Simulation summary

[r2SCAN] Mo [Im-3m], cleavage through a sheet of Re on Mo sites in the (100) plane, 2.52 Re per nm² or 1 per 4 primitive cells of the plane, neutral cell, cut between atomic planes 1.58 Å apart (remark: this method missed its lab check; r2SCAN probably overstates the clean faces' magnetism): segregation energy per Re atom from the bulk to the relaxed fracture surface (negative for an embrittler) = 0.11 eV, relative change in relaxed work of separation with respect to the pure crystal = 0.6 %